Zn₂As₂O₇ [#15] by Boltzmann equation in r2SCAN -> share of the lattice thermal conductivity that is tunnelling between modes at 300 K by the Boltzmann equation in r2SCAN 21.89 %, ratio of the best direction's lattice thermal conductivity to the worst's at 300 K by the Boltzmann equation in r2SCAN 1.65, lattice thermal conductivity in its worst direction at 300 K by the Boltzmann equation in r2SCAN 1.85 W/(m K), mean width of the phonons, as a share of their frequency, at 300 K by the Boltzmann equation in r2SCAN 4.16 %, mean lattice thermal conductivity in r2SCAN at 300 K 2.41 W/(m K)